With DFT (PBEsol), we obtain for a neutral vacancy on the Si sublattice (V_Si) (5-fold site) in Au2 Gd1 Si2 in P4/nmm (simulation box of 30 atoms) a DOS near E_F (about ±0.4 eV) of 0.790 states/eV per atom, a spin polarisation of the electronic states near the Fermi level of -53.50 %, a M_tot per cell of 41.94 Bohr magnetons and a maximum local spin moment of 6.988 Bohr magnetons. Calculations on N2 V1 Zr2 (110) in C2/m (thickness t = 12.3 Å) with HSE06 hybrid DFT yield a calculated energy band gap of 0.0 eV.